Relaxed structures from a DFT study of C2H5 adsorbed on Ru(0001) precovered with 5.9 CH3 per nm²

They can include metastable forms and reference structures, such as a clean host or a free molecule. Learned potentials proposed many of the starting structures, and made any amorphous part.

A slab (C8H23Ru64), relaxed in rev-vdW-DF2 with the first 32 atoms held:
95
Lattice="10.8425 0 0 -5.4212 9.3898 0 0 0 22.5" pbc="T T F"
Ru 0 1.565 6
Ru 2.711 1.565 6
Ru 5.421 1.565 6
Ru 8.132 1.565 6
Ru -1.355 3.912 6
Ru 1.355 3.912 6
Ru 4.066 3.912 6
Ru 6.777 3.912 6
Ru -2.711 6.26 6
Ru 0 6.26 6
Ru 2.711 6.26 6
Ru 5.421 6.26 6
Ru -4.066 8.607 6
Ru -1.355 8.607 6
Ru 1.355 8.607 6
Ru 4.066 8.607 6
Ru 1.355 0.783 8.138
Ru 4.066 0.783 8.138
Ru 6.777 0.783 8.138
Ru 9.487 0.783 8.138
Ru 0 3.13 8.138
Ru 2.711 3.13 8.138
Ru 5.421 3.13 8.138
Ru 8.132 3.13 8.138
Ru -1.355 5.477 8.138
Ru 1.355 5.477 8.138
Ru 4.066 5.477 8.138
Ru 6.777 5.477 8.138
Ru -2.711 7.825 8.138
Ru 0 7.825 8.138
Ru 2.711 7.825 8.138
Ru 5.421 7.825 8.138
Ru 8.139 1.549 10.275
Ru -0.013 1.559 10.258
Ru 2.72 1.569 10.262
Ru 5.433 1.565 10.272
Ru -1.343 3.902 10.263
Ru 1.363 3.909 10.255
Ru 4.085 3.895 10.261
Ru 6.767 3.91 10.271
Ru -2.707 6.262 10.262
Ru 0.012 6.277 10.264
Ru 2.707 6.259 10.264
Ru 5.433 6.255 10.257
Ru -4.066 8.601 10.261
Ru -1.338 8.59 10.272
Ru 1.352 8.61 10.267
Ru 4.077 8.615 10.269
Ru 1.379 0.76 12.313
Ru 4.043 0.757 12.321
Ru 6.774 0.782 12.326
Ru 0.05 3.138 12.327
Ru 2.691 3.159 12.33
Ru 8.132 3.158 12.315
Ru 1.347 5.434 12.327
Ru -1.381 5.46 12.312
Ru 4.075 5.51 12.309
Ru 6.826 5.47 12.343
Ru 2.742 7.813 12.326
Ru 5.392 7.787 12.335
Ru -2.724 7.869 12.336
Ru 9.49 0.819 12.383
Ru 5.402 3.115 12.382
Ru 0.026 7.811 12.398
C 4.065 7.003 14.047
C 2.632 0.019 14.052
C 1.409 3.891 14.086
C -2.671 4.729 14.052
H 3.533 0.514 14.488
H 1.74 0.562 14.467
C 9.457 1.052 14.523
C 5.319 3.087 14.532
H 0.525 3.384 14.537
H 2.309 3.368 14.499
H 8.15 3.693 14.472
H 1.435 4.918 14.523
H -1.769 5.228 14.489
H 7.287 5.258 14.494
H 4.04 5.973 14.484
H 3.176 7.543 14.466
H 4.965 7.504 14.491
H -2.833 8.382 14.498
C 0.061 7.633 14.563
H 0.616 6.721 14.834
H -0.985 7.441 14.85
H 8.429 0.984 14.907
H -0.97 2.011 14.869
H 4.422 2.579 14.921
H 6.202 2.563 14.931
H 5.323 4.116 14.926
H 10.054 0.244 14.976
H 5.63 0.388 15.039
H 1.71 8.876 15.271
C 0.617 8.807 15.362
H 0.388 8.705 16.44

A slab (C8H23Ru64), relaxed in rev-vdW-DF2 with the first 32 atoms held:
95
Lattice="10.8425 0 0 -5.4212 9.3898 0 0 0 22.5" pbc="T T F"
Ru 0 1.565 6
Ru 2.711 1.565 6
Ru 5.421 1.565 6
Ru 8.132 1.565 6
Ru -1.355 3.912 6
Ru 1.355 3.912 6
Ru 4.066 3.912 6
Ru 6.777 3.912 6
Ru -2.711 6.26 6
Ru 0 6.26 6
Ru 2.711 6.26 6
Ru 5.421 6.26 6
Ru -4.066 8.607 6
Ru -1.355 8.607 6
Ru 1.355 8.607 6
Ru 4.066 8.607 6
Ru 1.355 0.783 8.138
Ru 4.066 0.783 8.138
Ru 6.777 0.783 8.138
Ru 9.487 0.783 8.138
Ru 0 3.13 8.138
Ru 2.711 3.13 8.138
Ru 5.421 3.13 8.138
Ru 8.132 3.13 8.138
Ru -1.355 5.477 8.138
Ru 1.355 5.477 8.138
Ru 4.066 5.477 8.138
Ru 6.777 5.477 8.138
Ru -2.711 7.825 8.138
Ru 0 7.825 8.138
Ru 2.711 7.825 8.138
Ru 5.421 7.825 8.138
Ru 0.018 1.554 10.288
Ru 2.705 1.555 10.256
Ru 5.424 1.576 10.268
Ru 8.134 1.565 10.27
Ru -1.349 3.916 10.255
Ru 1.354 3.905 10.262
Ru 4.089 3.901 10.268
Ru 6.776 3.897 10.263
Ru -2.69 6.257 10.27
Ru -0.002 6.261 10.252
Ru 2.711 6.275 10.263
Ru 5.423 6.256 10.255
Ru -4.057 8.619 10.267
Ru -1.35 8.603 10.261
Ru 1.373 8.59 10.269
Ru 4.062 8.601 10.264
Ru 4.089 0.758 12.32
Ru 6.738 0.761 12.316
Ru 9.492 0.771 12.328
Ru -0.035 3.141 12.341
Ru 2.712 3.167 12.311
Ru 8.164 3.154 12.331
Ru -1.336 5.453 12.347
Ru 1.388 5.469 12.324
Ru 4.025 5.457 12.319
Ru 6.78 5.51 12.308
Ru -2.737 7.796 12.331
Ru 5.458 7.797 12.316
Ru -0.004 7.852 12.334
Ru 1.387 0.823 12.389
Ru 5.457 3.15 12.385
Ru 2.757 7.861 12.397
C 2.661 4.702 14.039
C 6.793 7.008 14.047
C -0.076 9.345 14.038
C -1.366 3.939 14.077
H 9.75 0.524 14.347
H 4.445 0.454 14.477
H 6.228 0.469 14.482
C 1.498 1.046 14.541
C 5.56 3.209 14.534
H 8.571 3.447 14.509
H 2.643 3.676 14.481
H -1.372 4.995 14.47
H 1.768 5.244 14.457
H 3.556 5.211 14.476
H 6.814 5.982 14.49
H -3.149 7.54 14.46
H 5.905 7.524 14.488
C 3.02 8.106 14.529
H -0.08 8.298 14.451
H -0.485 3.446 14.55
H 3.73 7.326 14.846
H 2.525 1.22 14.895
H 0.88 1.879 14.911
H 4.684 2.684 14.947
H 6.465 2.708 14.914
H 5.556 4.237 14.927
H 1.128 0.123 15.011
C 8.935 0.079 15
H 2.055 7.86 15.001
H 8.138 0.83 15.081
H 9.45 0.035 15.98

A slab (C8H23Ru64), relaxed in rev-vdW-DF2 with the first 32 atoms held:
95
Lattice="10.8425 0 0 -5.4212 9.3898 0 0 0 22.5" pbc="T T F"
Ru 0 1.565 6
Ru 2.711 1.565 6
Ru 5.421 1.565 6
Ru 8.132 1.565 6
Ru -1.355 3.912 6
Ru 1.355 3.912 6
Ru 4.066 3.912 6
Ru 6.777 3.912 6
Ru -2.711 6.26 6
Ru 0 6.26 6
Ru 2.711 6.26 6
Ru 5.421 6.26 6
Ru -4.066 8.607 6
Ru -1.355 8.607 6
Ru 1.355 8.607 6
Ru 4.066 8.607 6
Ru 1.355 0.783 8.138
Ru 4.066 0.783 8.138
Ru 6.777 0.783 8.138
Ru 9.487 0.783 8.138
Ru 0 3.13 8.138
Ru 2.711 3.13 8.138
Ru 5.421 3.13 8.138
Ru 8.132 3.13 8.138
Ru -1.355 5.477 8.138
Ru 1.355 5.477 8.138
Ru 4.066 5.477 8.138
Ru 6.777 5.477 8.138
Ru -2.711 7.825 8.138
Ru 0 7.825 8.138
Ru 2.711 7.825 8.138
Ru 5.421 7.825 8.138
Ru -4.066 8.601 10.246
Ru 2.729 1.548 10.263
Ru 5.432 1.54 10.262
Ru 0.01 1.56 10.27
Ru 8.12 1.562 10.266
Ru -1.351 3.917 10.258
Ru 1.362 3.926 10.268
Ru 4.062 3.904 10.256
Ru 6.787 3.915 10.254
Ru 0.018 6.244 10.275
Ru -2.712 6.256 10.265
Ru 2.7 6.258 10.273
Ru 5.44 6.272 10.275
Ru -1.348 8.613 10.257
Ru 1.363 8.608 10.281
Ru 4.08 8.597 10.267
Ru 1.35 0.755 12.311
Ru 9.48 0.839 12.31
Ru -0.026 3.124 12.312
Ru 2.701 3.083 12.32
Ru 8.172 3.132 12.332
Ru 5.443 3.163 12.291
Ru 4.096 5.438 12.296
Ru -1.362 5.524 12.338
Ru 6.742 5.451 12.345
Ru -2.696 7.806 12.327
Ru -0.04 7.816 12.322
Ru 2.754 7.841 12.344
Ru 4.014 0.841 12.382
Ru 6.751 0.767 12.387
Ru 1.373 5.463 12.391
Ru 5.367 7.839 12.374
C -1.411 7.039 14.043
C -1.348 2.421 14.054
C 5.45 4.624 14.057
C 3.248 1.731 14.234
H 2.942 2.847 14.242
H 3.151 7.774 14.33
C 4.288 7.876 14.255
H 1.242 0.703 14.395
C 6.656 0.713 14.542
H 9.46 1.418 14.533
H -0.449 2.943 14.472
H 8.606 2.981 14.457
H 5.517 3.601 14.497
H 4.528 5.083 14.483
H 6.319 5.196 14.486
C 1.449 5.439 14.544
H -1.41 6.005 14.48
H -2.323 7.541 14.464
H -0.523 7.56 14.479
H 4.17 1.78 14.836
H 4.507 8.806 14.801
H 5.777 0.164 14.911
H 6.604 1.742 14.936
H 2.364 4.96 14.927
H 1.414 6.467 14.937
H 4.647 7.03 14.86
H 7.555 0.236 14.958
C 2.15 0.99 14.998
H 0.587 4.887 14.951
H 2.526 0.044 15.413
H 1.739 1.598 15.825

A slab (C8H23Ru64), relaxed in rev-vdW-DF2 with the first 32 atoms held:
95
Lattice="10.8425 0 0 -5.4212 9.3898 0 0 0 22.5" pbc="T T F"
Ru 0 1.565 6
Ru 2.711 1.565 6
Ru 5.421 1.565 6
Ru 8.132 1.565 6
Ru -1.355 3.912 6
Ru 1.355 3.912 6
Ru 4.066 3.912 6
Ru 6.777 3.912 6
Ru -2.711 6.26 6
Ru 0 6.26 6
Ru 2.711 6.26 6
Ru 5.421 6.26 6
Ru -4.066 8.607 6
Ru -1.355 8.607 6
Ru 1.355 8.607 6
Ru 4.066 8.607 6
Ru 1.355 0.783 8.138
Ru 4.066 0.783 8.138
Ru 6.777 0.783 8.138
Ru 9.487 0.783 8.138
Ru 0 3.13 8.138
Ru 2.711 3.13 8.138
Ru 5.421 3.13 8.138
Ru 8.132 3.13 8.138
Ru -1.355 5.477 8.138
Ru 1.355 5.477 8.138
Ru 4.066 5.477 8.138
Ru 6.777 5.477 8.138
Ru -2.711 7.825 8.138
Ru 0 7.825 8.138
Ru 2.711 7.825 8.138
Ru 5.421 7.825 8.138
Ru 4.074 3.907 10.25
Ru 1.356 8.594 10.241
Ru 0.001 1.571 10.28
Ru 2.725 1.554 10.263
Ru 5.418 1.554 10.255
Ru 8.145 1.559 10.262
Ru -1.343 3.901 10.274
Ru 1.345 3.902 10.266
Ru 6.775 3.92 10.269
Ru -2.721 6.241 10.262
Ru 0.006 6.266 10.256
Ru 2.706 6.271 10.27
Ru 5.439 6.254 10.265
Ru -4.07 8.597 10.279
Ru -1.326 8.616 10.276
Ru 4.07 8.601 10.257
Ru 9.491 0.742 12.338
Ru 1.39 0.796 12.335
Ru 6.748 0.798 12.32
Ru 5.444 3.087 12.333
Ru 8.094 3.097 12.318
Ru 2.719 3.179 12.309
Ru -1.339 5.478 12.308
Ru 1.391 5.465 12.329
Ru 4.039 5.458 12.306
Ru -2.69 7.8 12.295
Ru 5.372 7.83 12.342
Ru 2.714 7.851 12.341
Ru 3.993 0.792 12.385
Ru -0.03 3.112 12.389
Ru 6.746 5.486 12.381
Ru -0.054 7.776 12.368
C 6.737 2.291 14.044
C 2.725 4.753 14.051
C -1.144 7.046 14.096
C 4.043 8.602 14.075
C 2.868 0.819 14.249
H -1.318 5.913 14.224
H 1.722 0.773 14.31
H -2.201 7.439 14.258
H 1.813 5.282 14.443
H 9.462 0.236 14.524
H 6.742 1.246 14.459
H 5.836 2.787 14.49
H 7.625 2.814 14.478
C -0.163 3.082 14.543
H 2.713 3.75 14.531
H 3.6 5.302 14.481
C 6.655 5.577 14.53
H 3.123 8.09 14.472
H 4.916 8.067 14.525
H 3.117 1.737 14.804
H -1.026 2.506 14.911
H -0.253 4.107 14.937
H 5.767 5.062 14.927
H 7.55 5.079 14.94
H 6.641 6.614 14.903
H -2.252 9.344 14.855
H 0.747 2.63 14.966
H 0.639 6.98 15.363
C -0.356 7.447 15.358
H -0.207 8.536 15.396
H -0.886 7.137 16.276

A slab (C8H23Ru64), relaxed in rev-vdW-DF2 with the first 32 atoms held:
95
Lattice="10.8425 0 0 -5.4212 9.3898 0 0 0 22.5" pbc="T T F"
Ru 0 1.565 6
Ru 2.711 1.565 6
Ru 5.421 1.565 6
Ru 8.132 1.565 6
Ru -1.355 3.912 6
Ru 1.355 3.912 6
Ru 4.066 3.912 6
Ru 6.777 3.912 6
Ru -2.711 6.26 6
Ru 0 6.26 6
Ru 2.711 6.26 6
Ru 5.421 6.26 6
Ru -4.066 8.607 6
Ru -1.355 8.607 6
Ru 1.355 8.607 6
Ru 4.066 8.607 6
Ru 1.355 0.783 8.138
Ru 4.066 0.783 8.138
Ru 6.777 0.783 8.138
Ru 9.487 0.783 8.138
Ru 0 3.13 8.138
Ru 2.711 3.13 8.138
Ru 5.421 3.13 8.138
Ru 8.132 3.13 8.138
Ru -1.355 5.477 8.138
Ru 1.355 5.477 8.138
Ru 4.066 5.477 8.138
Ru 6.777 5.477 8.138
Ru -2.711 7.825 8.138
Ru 0 7.825 8.138
Ru 2.711 7.825 8.138
Ru 5.421 7.825 8.138
Ru 0.01 1.56 10.241
Ru 5.433 6.26 10.248
Ru 2.706 1.568 10.252
Ru 5.434 1.579 10.28
Ru 8.126 1.558 10.263
Ru -1.346 3.923 10.268
Ru 1.369 3.898 10.263
Ru 4.073 3.898 10.272
Ru 6.776 3.917 10.266
Ru -2.692 6.245 10.277
Ru -0.001 6.254 10.274
Ru 2.719 6.26 10.27
Ru -4.075 8.623 10.267
Ru -1.34 8.594 10.254
Ru 1.366 8.605 10.254
Ru 4.077 8.602 10.259
Ru 6.777 0.735 12.34
Ru 4.05 0.796 12.302
Ru 9.51 0.807 12.32
Ru -0.03 3.081 12.32
Ru 8.16 3.11 12.317
Ru 1.369 5.436 12.327
Ru 4.124 5.5 12.317
Ru 6.755 5.501 12.334
Ru -2.715 7.838 12.297
Ru 0.047 7.833 12.329
Ru 2.696 7.847 12.34
Ru 5.413 7.808 12.336
Ru 1.431 0.756 12.368
Ru 5.438 3.109 12.386
Ru 2.681 3.194 12.373
Ru -1.348 5.496 12.385
C 9.477 2.296 14.043
C 2.57 0.07 14.09
C 5.464 6.337 14.067
C 1.368 8.562 14.077
H 3.642 0.459 14.238
C 2.17 4.22 14.23
H -2.698 8.321 14.213
H 1.629 5.229 14.303
H 8.564 2.814 14.44
H 6.79 0.191 14.533
H 9.451 1.253 14.462
H -0.497 2.798 14.528
C 5.478 2.895 14.534
C -1.4 5.597 14.537
H 6.386 5.842 14.47
H 5.486 7.389 14.464
H 0.48 8.028 14.502
H 2.268 8.033 14.491
H 4.596 5.847 14.558
H 1.521 3.545 14.808
H 3.099 4.388 14.795
H 6.351 2.325 14.888
H 4.572 2.389 14.899
H -2.321 5.125 14.915
H -1.371 6.631 14.915
H 5.524 3.892 14.998
H -0.538 5.058 14.96
H 0.799 0.092 15.376
C 1.827 0.482 15.374
H 1.772 1.576 15.455
H 2.34 0.102 16.274
